Simulation summary

clean m-HfO$_{2}$(001), surface Hf atom (bonded to 4 O, and to N of the adsorbate; 0.7 Å below the adsorbate-free surface's top heavy atom) beside intact adsorbed SiMe2(NMe2)2, adsorbate coverage of 0.95 per nm² / r2SCAN ΔSCF on r2SCAN+rVV10 geometries (remark: its lab check passed, but had no case like this; the surface is metastable, as it has a lower form; its calibration, in a metal, may not carry over; a bond of the surface opens; less sure for a transition metal in a compound) / core-level Hf 4f7/2 binding energy (from the vacuum level of the adsorbate-free surface, calibrated to one measured line): 22.25 eV
molybdenum (Im$\bar{3}$m), substitutional Al-Ti pair (both on Mo sites), supercell, N$_{sites}$ = 108 / r2SCAN meta-GGA / Al-Ti distance (in the most stable configuration found): 5.23 Å
polar orthorhombic (Pca21) HfO2 with Sc on 12.5% of the cation sites and W on 6.25% of the cation sites, stress-free, one quasi-random Hf26Sc4W2O64 cell / HSE06 hybrid DFT (remark: not checked against measurements) / Hill bulk modulus: 183 GPa / Hill shear modulus: 104 GPa
wurtzite GaN with Zn on 8.33% of the cation sites and Ti on 8.33% of the cation sites, (0001) film at -2% biaxial strain, one quasi-random Ga40Zn4Ti4N48 cell, lowest unconstrained path found for polarization reversal in 48 formula units / HSE06 on r2SCAN+rVV10 geometries / computed band gap (at the transition state): 2.92 eV
amorphous InGaZnO_x (In/Ga/Zn molar ratio 1/4/1), O atom (bonded to 1 In and 2 Ga; 3.39 Å from the defect) at interstitial H (charge -1; as a hydroxyl; nearest metals Ga at 2.4 Å, Ga at 2.6 Å, Zn at 2.7 Å, Ga at 2.8 Å and In at 3.0 Å) / r2SCAN meta-GGA (remark: such values missed their lab check; a learned potential made the glass; it may ionize in a larger cell; metals trap two of the electrons, and in HSE06 such forms are almost never as stable as charge +1) / quadrupole coupling C_Q of ¹⁷O: 5.62 MHz / field-gradient asymmetry η: 0.39
amorphous In-Ga-Zn oxide (In:Ga:Zn = 2:1:2), Zn atom (bonded to 5 O at 1.98 to 2.25 Å), defect-free, quenched sample 6 / HSE06 on r2SCAN geometries (remark: such values missed their lab check; a learned potential made the glass) / quadrupole coupling C_Q of ⁶⁷Zn: 15.1 MHz
O vacancy near the amorphous HfO$_{2}$/amorphous Al$_{2}$O$_{3}$ interface, site in the amorphous Al$_{2}$O$_{3}$ film, 3.0 Å off interface 1, CN = 3 (Al) / HISS (remark: one site in one model; not converged with the cell's size; a lower structure may be missing; the same calculation in HSE06 missed its lab check) / effective correlation energy U (charge +1): -0.67 eV
amorphous In-Ga oxide (In:Ga = 1:1), Ga atom (bonded to 5 O at 1.91 to 2.03 Å), defect-free, quenched sample 8 / HSE06 on r2SCAN geometries (remark: such values missed their lab check; a learned potential made the glass) / quadrupole coupling C_Q of ⁷¹Ga: 24.6 MHz
Zr$_{4}$Al$_{3}$ (P6/mmm), complex of an O interstitial and a Zr-site vacancy, vacant Zr site, Wyckoff position 2d / r2SCAN meta-GGA (remark: not checked against measurements; a lower pair with a displaced host atom isn't counted; only metastable, as the same atoms are lower as a pair) / formation energy relative to that of O's most stable site (extreme Zr-rich limit, where a native defect costs no energy): 3.90 eV / formation energy relative to that of O's most stable site (extreme Al-rich limit, where a native defect costs no energy): 2.56 eV / formation energy relative to that of O's most stable site (chemical potentials midway between their two extremes): 3.23 eV
amorphous LaAlO$_{3}$ network, one He atom, at the minimum-energy site of one simulation cell, centre 2.49 Å from the closest atom of the guest-free glass, closest contact He···O = 2.57 Å / rev-vdW-DF2 on r2SCAN+rVV10 geometries (remark: not checked against measurements; a learned potential made the glass; a lower site may be missing) / solution energy (from the free gas, negative if bound): 0.26 eV
anatase TiO$_{2}$(101) covered with 10.3 F per nm², reaction Ti* + 4 F* + 3 HNMe2(g) → Ti vacancy + TiF(NMe2)3(g) + 3 HF(g) at a top Ti atom (originally bonded to 4 O and 2 F), 1.16 nm² surface cell / HSE06-D3(BJ)//r2SCAN+rVV10 (remark: r2SCAN+rVV10 missed its lab check on which materials etch) / overall reaction energy per atom removed: 6.29 eV
the aqueous cleavage of the Ti-O bond of Ti(OH)3-OTi(OH)3 (a cluster model of TiO2) by HF, 4 further explicit waters, etchant at 1 mol/L, a path on which the metal first binds the new group / ωB97M-V/SMD//B3LYP-D4 (remark: this method missed its lab check; the change with temperature is unreliable; the metal has fewer neighbors than in many solids, so may react far more easily than its film; the metal may hold too few waters; ωB97M-V's barriers on metals are below measured ones; forms with a further bridge, which can be much lower, were left out) / Gibbs energy barrier at 80 °C (largest rise from the reactants or any minimum reached first): 42.9 kJ/mol / log10 of the Eyring rate per bond in s⁻¹ (80 °C, 1 mol/L of etchant): 6.5
corundum (alumina), complex of a substitutional Mg impurity at the Al site and a Cu interstitial, charge +1, spin 1/2, about C1 symmetry, nucleus: O with 3 Al at 1.87 to 2.08 Å, 1 Cu at 1.94 Å and 1 Mg at 2.08 Å, 1.94 Å from the atom with the most spin / DD-PBE0 on HSE06 geometries (remark: the sign means little, as η is near 1) / quadrupole coupling eQVzz/h of ¹⁷O: -1.93 MHz
4H-silicon carbide, complex of a substitutional vanadium impurity at the Si site and a Si-site vacancy, hexagonal and quasi-cubic Si sites, net spin 0 μB at charge +1 and 1 μB at charge 0, metastable configuration at charge +1 / HSE06 hybrid DFT (remark: the same atoms are lower as another defect; the spin is unsure; may be a broken-symmetry spin state; such energies were too low in their lab check) / vertical emission energy if radiative (electron capture at charge +1): 2.79 eV / vertical photoionization energy (hole release from charge +1): 0.35 eV
O-deficient site (V_O) with added N close to the a-SiO$_{2}$/a-InGaZnO$_{4}$ interface, 6.4 Å into the a-InGaZnO$_{4}$ from interface 1 / HSE06 hybrid DFT (remark: one site in one model; a nearby site is lower; a lower state of another sort isn't counted; a lower structure may be missing; the defect moves or rebonds away from this site; includes a wider rearrangement of the stack; an unsure charge correction; not checked against measurements) / passivation reaction energy (negative if exothermic) exchanging atoms with N2 molecules (Fermi level at mid-gap of amorphous InGaZnO4): -1.10 eV / passivation reaction energy (negative if exothermic) from NH3, releasing 3/2 H2 (Fermi level at mid-gap of amorphous InGaZnO4): 0.01 eV
TiTaN2 (I41/amd), V on Ta's site, an ordered alloy / r2SCAN meta-GGA / Bader charge of V: 1.48 e / magnetic moment of V: 1.60 μB / relaxation volume: -1.2 Å³ / shortest V-N distance: 2.14 Å
divanadium nitride (P$\bar{3}$1m), Re impurity, element-rich limits at μ$_{i}$ = μ$_{i}$(pure element) or where a vacancy formation energy reaches zero, other compounds neglected / PBEsol on r2SCAN geometries (remark: the same calculation in r2SCAN missed its lab check) / equilibrium activation energy of diffusion by V vacancies, from its most stable site (V-rich): 6.04 eV / equilibrium activation energy of diffusion by V vacancies, from its most stable site (N-rich): 4.35 eV
monoclinic zirconia (P2$_{1}$/c), complex of a substitutional Ga impurity at the Zr site and a substitutional Ta impurity at the Zr site, charge -1, spin 1/2, about C1 symmetry, nucleus: O with 1 Ta at 2.03 Å and 2 Zr at 2.09 to 2.12 Å, 2.03 Å from the atom with the most spin / r2SCAN on HSE06 geometries / quadrupole coupling eQVzz/h of ¹⁷O: 2.31 MHz / net spin on the atom (in its Voronoi cell): 0.043 electrons
cubic Y2O3 (Ia-3), Al on Y's site next to Al on Y's site, charge +1, spin 1/2, on the Y site with 6 O at a mean 2.28 Å and the Y site with 6 O at a mean 2.28 Å, about C1 symmetry, nucleus: O with 1 Al at 1.82 Å and 2 Y at 2.33 to 2.35 Å, 2.84 Å from the atom with the most spin / HSE06 hybrid DFT (remark: a lower, rearranged state exists) / net p spin on the atom (in its PAW sphere): 0.063 electrons
wurtzite GaN (P63mc), Al on Ga's site next to a vacancy of N, net spin 0 μB at charge +3 and 1 μB at charge +2 / HISS (remark: one charge is never the lowest (negative U); the pair isn't bound at some charges; from an extrapolated curve; such barriers missed their lab check, and real ones can be far lower) / classical capture barrier from the configuration-coordinate curves (electron capture at charge +3): 1.16 eV
a free-standing (111) film of 6 cation layers cut from monoclinic (P21/c) ZrO2, bare, doped with 2 La for Zr and 1 O vacancy per 49 Å² cell, dopants in the second cation layer / one-shot HSE06 on r2SCAN+rVV10 orbitals and geometries (remark: not checked against measurements) / solution energy (taking up hexagonal La2O3 and giving off monoclinic ZrO2): 0.039 eV per La
N$_{2}$H$_{4}$* dissociation to 2 NH$_{2}$* on Rh(111) with 1.9 ethylcyclopentadienyl (EtCp) per nm², surface cell area 1.57 nm² / r2SCAN+rVV10//rev-vdW-DF2 (remark: the same calculation in rev-vdW-DF2 missed its lab check on clean surfaces' barriers; any barrier to entering the layer is left out; the slab's lower magnetic state isn't used) / energy of the transition state relative to the gas-phase reactant: -0.77 eV
reaction dmap* → CH3N(CH3)CH2C(CH3)O* + H* on Al/Cu-terminated η2-CuAl(001) (axes b < c < a), dmap: 1-dimethylamino-2-propoxide / harmonic transition-state theory on rev-vdW-DF2 (remark: this method missed its lab check on barriers) / log10 of the forward rate constant in s⁻¹ (200 °C): -2.3 / log10 of the forward rate constant in s⁻¹ (300 °C): 0.4 / log10 of the forward rate constant in s⁻¹ (400 °C): 2.4 / log10 of the backward rate constant in s⁻¹ (300 °C, per site at unit coverages): 1.8
amorphous Ga-Zn oxide (Ga:Zn = 5:1), Ga atom (bonded to 5 O at 1.89 to 2.01 Å), defect-free, quenched sample 6 / r2SCAN meta-GGA (remark: such values missed their lab check; a learned potential made the glass) / quadrupole coupling C_Q of ⁷¹Ga: 12.9 MHz / field-gradient asymmetry η: 0.70
α-cristobalite SiO$_{2}$(101) with a single-silanol density of 4.9 nm⁻², reaction O-SiH2(NEt2)* + H2 → O-SiH3* + HNEt2 (co-reactant's ligand exchange; following O-H* + SiH2(NEt2)2 → O-SiH2(NEt2)* + HNEt2; the grafted Si is bonded to one O of the surface), 1.63 nm² supercell / transition-state theory on HSE06-D3(BJ)//r2SCAN+rVV10 (remark: r2SCAN+rVV10 missed its lab check on barriers; a lower path may exist) / log10 of the rate of crossing the barrier in s⁻¹ (from the gas at 1 Torr, per free site, 100 °C): -20.2 / log10 of the rate of crossing the barrier in s⁻¹ (from the gas at 1 Torr, per free site, 200 °C): -15.1 / log10 of the rate of crossing the barrier in s⁻¹ (from the gas at 1 Torr, per free site, 300 °C): -11.8 / log10 of the rate of crossing the barrier in s⁻¹ (from the gas at 1 Torr, per free site, 400 °C): -9.5
amorphous In-Zn oxide (In:Zn = 1:3), Zn atom (bonded to 4 O; to 5 O without the defect; 2.65 Å from the defect) at interstitial H (charge -1; as a hydroxyl; nearest metals Zn at 2.5 Å, Zn at 2.6 Å, Zn at 2.7 Å, Zn at 2.7 Å and Zn at 2.8 Å) / r2SCAN meta-GGA (remark: not checked against measurements; a learned potential made the glass; it may ionize in a larger cell; metals trap two of the electrons, and in HSE06 such forms are almost never as stable as charge +1; includes a lasting rearrangement of the glass; without the cell's charged background, about 0.2 eV higher per unit of positive charge; with the core hole its sign may differ) / initial-state Zn 1s binding-energy shift (relative to its element's mean in the defect-free film): -0.40 eV / initial-state Zn 1s binding-energy shift (relative to the same atom without the defect): -0.18 eV
adsorbed B$_{2}$H$_{6}$ on a bare β-Si$_{3}$N$_{4}$ (0001) surface, coverage 0.67 per nm², reacted: split into B2H5 (on N and Si) and H (on Si), 2 B-H bonds opened / ωB97M-V//r2SCAN+rVV10 (remark: not checked against measurements; the surface is metastable, as it has a lower form; other products may be lower) / reactive adsorption energy from the gas (negative if exothermic): -4.18 eV
the gas-phase oxidative addition IrCp + CH3OH → IrH(CH3O)Cp / transition-state theory with Eckart tunneling on CCSD(T)//ωB97X-D3(BJ) (remark: the same calculation in ωB97M-V missed its lab check on rates; needs a change of spin, so may be far slower; another path, which needs no crossing of spins, may set the rate; overstated, as the saddle lies below the reactants; may be far slower at low pressure; strong spin-orbit coupling is left out; its basis overbinds saddles with such heavy atoms, so the barrier is probably too low) / log10 of the rate constant in cm³ molecule⁻¹ s⁻¹ (100 °C, singlet path, high-pressure limit): -9.4 / log10 of the rate constant in cm³ molecule⁻¹ s⁻¹ (200 °C, singlet path, high-pressure limit): -9.3 / log10 of the rate constant in cm³ molecule⁻¹ s⁻¹ (300 °C, singlet path, high-pressure limit): -9.3 / log10 of the rate constant in cm³ molecule⁻¹ s⁻¹ (400 °C, singlet path, high-pressure limit): -9.3
the reaction SiClF3* → SiF3* + Cl* on Ni/Si-terminated NiSi(010) (axes b < a < c) / harmonic transition-state theory on RPBE//rev-vdW-DF2 / log10 of the backward rate constant in s⁻¹ (300 °C, per site at unit coverages): 0.0 / log10 of the reaction probability per collision from the gas (300 °C): -11.6
gallium phosphide, substitutional Ag impurity at the Ga site, M$_{tot}$ = 3 μ_B at q = +1, M$_{tot}$ = 2 μ_B at q = 0 / HSE06 + one-dimensional multiphonon theory (remark: the spin is unsure; such values missed their lab check badly, and real capture can be far faster) / direct multiphonon capture cross-section at 300 K (hole capture at charge 0): 4e-15 cm² / direct multiphonon capture cross-section at 150 K (hole capture at charge 0): 3.3e-15 cm² / direct multiphonon capture cross-section at 450 K (hole capture at charge 0): 3.8e-15 cm² / direct multiphonon capture coefficient at 300 K (hole capture at charge 0): 5.7e-08 cm³/s / activation energy of the capture cross-section near 300 K (hole capture at charge 0): 0.00 eV
ordered GeSe$_{0.75}$S$_{0.25}$ (P$\bar{1}$), substitutional Sb impurity at the Ge site, at the 2i position of the ordered alloy, a site surrounded by 1 S and 2 Se atoms at 2.53 Å on average / r2SCAN+rVV10 with HSE06 band edges (remark: this method missed its lab check) / transition level above valence band (+1/-1): 1.10 eV / transition level below conduction band (+1/-1): 0.35 eV
an O vacancy in amorphous In-Ga-Zn oxide (In:Ga:Zn = 5:1:3), mean over 4 sites with 3 In + 1 Zn around the O site, Fermi level at the conduction band minimum, against ½O2 / HSE06 hybrid DFT (remark: a learned potential made the glass; not checked against measurements; some of its traps are shallow in r2SCAN, and may ionise in a larger cell) / formation energy (charge 0): 3.31 eV